Compound, Theory, Remark, Result
boundary diffusion of P in hcp Ru along the (11-22)[1-100] symmetric tilt boundary, RPBE, the same calculation in r2SCAN missed its lab check, "activation energy including any defect formation (along [1-100]) 3.03 eV; activation energy including any defect formation (along [11-2-3]) 2.50 eV; activation energy in the easiest direction minus the bulk's -0.85 eV; activation energy in the easiest direction minus the bulk's, plus the segregation energy -1.46 eV"
Al diffusion along the Σ11 (332)[1-10] symmetric tilt grain boundary in fcc Cu, r2SCAN, this method missed its lab check, activation energy including any defect formation (along [1-10]) 1.22 eV; activation energy including any defect formation (along [11-3]) 1.65 eV
Al diffusion along the Σ5 (001) twist grain boundary in bcc Mo, RPBE, the same calculation in r2SCAN missed its lab check, "activation energy including any defect formation (along [310]) 2.45 eV; activation energy including any defect formation (along [-130]) 2.45 eV; activation energy in the easiest direction minus the bulk's -1.53 eV; activation energy in the easiest direction minus the bulk's, plus the segregation energy -1.77 eV"